DFT results

According to r2SCAN, Ta4SiSb2 (I4/mcm) has a Ta 5d contribution to N(E_F) in states per eV per Ta atom of 0.79, a Si 3p contribution to N(E_F) in states per eV per Si atom of 0.14, a Sb 5s contribution to N(E_F) in states per eV per Sb atom of 0.031 and a Sb 5p contribution to N(E_F) in states per eV per Sb atom of 0.16.
According to r2SCAN, Mn2NiSi (I-4m2) has a Mn 3d contribution to N(E_F) in states per eV per Mn atom of 0.50, a Ni 3d contribution to N(E_F) in states per eV per Ni atom of 0.51 and a Si 3p contribution to N(E_F) in states per eV per Si atom of 0.23.
According to r2SCAN, Sr8Rh5 (Pm-3m) has a Sr 4d contribution to N(E_F) in states per eV per Sr atom of 0.74 and a Rh 4d contribution to N(E_F) in states per eV per Rh atom of 0.44.
At the r2SCAN level, MoNi2Ir intermetallic (I-4m2) shows a Mo 4d contribution to N(E_F) in states per eV per Mo atom of 1.02, a Ni 3d contribution to N(E_F) in states per eV per Ni atom of 0.68 and an Ir 5d contribution to N(E_F) in states per eV per Ir atom of 0.49.
At the r2SCAN level, MnTe2 (Pnnm) shows a Mn 3d contribution to N(E_F) in states per eV per Mn atom of 0.12, a Te 5s contribution to N(E_F) in states per eV per Te atom of 0.007 and a Te 5p contribution to N(E_F) in states per eV per Te atom of 0.14.
At the r2SCAN+rVV10 level, Po2Se3 (C2/m) shows a Po 6p contribution to N(E_F) in states per eV per Po atom of 0.38 and a Se 4p contribution to N(E_F) in states per eV per Se atom of 0.21.
At the r2SCAN+rVV10 level, Rb3HgNp3S8 (C2/m) shows a Hg 5d contribution to N(E_F) in states per eV per Hg atom of 0.010, a Np 6d contribution to N(E_F) in states per eV per Np atom of 0.062, a Np 5f contribution to N(E_F) in states per eV per Np atom of 1.24 and a S 3p contribution to N(E_F) in states per eV per S atom of 0.062.
At the r2SCAN level, Rh2Ir3 intermetallic (I4/mmm) shows a Rh 4d contribution to N(E_F) in states per eV per Rh atom of 1.05 and an Ir 5d contribution to N(E_F) in states per eV per Ir atom of 1.04.
At the r2SCAN level, sodium cerium indium sulfide (Na4CeIn3S8) (R-3m) shows a Ce 5d contribution to N(E_F) in states per eV per Ce atom of 0.008, a Ce 4f contribution to N(E_F) in states per eV per Ce atom of 2.15, an In 5s contribution to N(E_F) in states per eV per In atom of 0.012, an In 5p contribution to N(E_F) in states per eV per In atom of 0.001 and a S 3p contribution to N(E_F) in states per eV per S atom of 0.002.
According to r2SCAN, magnesium cobalt carbide (Mg2Co6C) (Fm-3m) has a Co 3d contribution to N(E_F) in states per eV per Co atom of 0.65 and a C 2p contribution to N(E_F) in states per eV per C atom of 0.39.
At the r2SCAN level, Ag2S (P212121) shows an Ag 4d contribution to N(E_F) in states per eV per Ag atom of 0.007 and a S 3p contribution to N(E_F) in states per eV per S atom of 0.032.
At the r2SCAN level, WRh6Pt2 intermetallic (C2/m) shows a W 5d contribution to N(E_F) in states per eV per W atom of 0.36, a Rh 4d contribution to N(E_F) in states per eV per Rh atom of 1.05 and a Pt 5d contribution to N(E_F) in states per eV per Pt atom of 0.75.
According to r2SCAN, titanium telluride (Ti2Te3) (C2/m) has a Ti 3d contribution to N(E_F) in states per eV per Ti atom of 0.92, a Te 5s contribution to N(E_F) in states per eV per Te atom of 0.013 and a Te 5p contribution to N(E_F) in states per eV per Te atom of 0.15.
At the r2SCAN level, manganese palladium rhodium selenide (MnPdRhSe4) (Cm) shows a Mn 3d contribution to N(E_F) in states per eV per Mn atom of 0.19, a Pd 4d contribution to N(E_F) in states per eV per Pd atom of 0.51, a Rh 4d contribution to N(E_F) in states per eV per Rh atom of 0.22 and a Se 4p contribution to N(E_F) in states per eV per Se atom of 0.27.
According to r2SCAN, HfTa2Ga2 intermetallic (P4/mbm) has a Hf 5d contribution to N(E_F) in states per eV per Hf atom of 0.64, a Ta 5d contribution to N(E_F) in states per eV per Ta atom of 0.78, a Ga 4s contribution to N(E_F) in states per eV per Ga atom of 0.006 and a Ga 4p contribution to N(E_F) in states per eV per Ga atom of 0.090.
According to r2SCAN, Sc2ZrAu3 intermetallic (P2/m) has a Sc 3d contribution to N(E_F) in states per eV per Sc atom of 0.85, a Zr 4d contribution to N(E_F) in states per eV per Zr atom of 1.34 and an Au 5d contribution to N(E_F) in states per eV per Au atom of 0.10.
According to r2SCAN, LaFeNiAs2 (I-4m2) has a La 5d contribution to N(E_F) in states per eV per La atom of 0.56, a La 4f contribution to N(E_F) in states per eV per La atom of 0.12, a Fe 3d contribution to N(E_F) in states per eV per Fe atom of 0.80, a Ni 3d contribution to N(E_F) in states per eV per Ni atom of 0.54, an As 4s contribution to N(E_F) in states per eV per As atom of 0.023 and an As 4p contribution to N(E_F) in states per eV per As atom of 0.25.
According to r2SCAN+U, barium gadolinium cobalt oxide (Ba2Gd2Co4O11) (P2/m) has a Ba 5d contribution to N(E_F) in states per eV per Ba atom of 0.003, a Gd 5d contribution to N(E_F) in states per eV per Gd atom of 0.008, a Gd 4f contribution to N(E_F) in states per eV per Gd atom of 0.002, a Co 3d contribution to N(E_F) in states per eV per Co atom of 0.17 and an O 2p contribution to N(E_F) in states per eV per O atom of 0.11.
At the r2SCAN level, Sr2AuGa3Sn4 intermetallic (P-4m2) shows a Sr 4d contribution to N(E_F) in states per eV per Sr atom of 0.17, an Au 5d contribution to N(E_F) in states per eV per Au atom of 0.063, a Ga 4s contribution to N(E_F) in states per eV per Ga atom of 0.058, a Ga 4p contribution to N(E_F) in states per eV per Ga atom of 0.15, a Sn 5s contribution to N(E_F) in states per eV per Sn atom of 0.046 and a Sn 5p contribution to N(E_F) in states per eV per Sn atom of 0.29.
At the r2SCAN level, scandium copper silicide (ScCuSi) (P63mc) shows a Sc 3d contribution to N(E_F) in states per eV per Sc atom of 0.23, a Cu 3d contribution to N(E_F) in states per eV per Cu atom of 0.046 and a Si 3p contribution to N(E_F) in states per eV per Si atom of 0.054.
According to r2SCAN, Rh2GeAs (P21/m) has a Rh 4d contribution to N(E_F) in states per eV per Rh atom of 0.18, a Ge 4s contribution to N(E_F) in states per eV per Ge atom of 0.016, a Ge 4p contribution to N(E_F) in states per eV per Ge atom of 0.096, an As 4s contribution to N(E_F) in states per eV per As atom of 0.032 and an As 4p contribution to N(E_F) in states per eV per As atom of 0.14.
According to r2SCAN, Y3NiSn7 intermetallic (Amm2) has an Y 4d contribution to N(E_F) in states per eV per Y atom of 0.46, a Ni 3d contribution to N(E_F) in states per eV per Ni atom of 0.39, a Sn 5s contribution to N(E_F) in states per eV per Sn atom of 0.062 and a Sn 5p contribution to N(E_F) in states per eV per Sn atom of 0.26.
According to r2SCAN+rVV10, La6As5Se (C2/m) has a La 5d contribution to N(E_F) in states per eV per La atom of 0.32, a La 4f contribution to N(E_F) in states per eV per La atom of 0.038, an As 4s contribution to N(E_F) in states per eV per As atom of 0.001, an As 4p contribution to N(E_F) in states per eV per As atom of 0.054 and a Se 4p contribution to N(E_F) in states per eV per Se atom of 0.031.
According to r2SCAN, lanthanum magnesium nickel silicide (LaMgNiSi2) (I-4m2) has a La 5d contribution to N(E_F) in states per eV per La atom of 0.42, a La 4f contribution to N(E_F) in states per eV per La atom of 0.060, a Ni 3d contribution to N(E_F) in states per eV per Ni atom of 0.40 and a Si 3p contribution to N(E_F) in states per eV per Si atom of 0.23.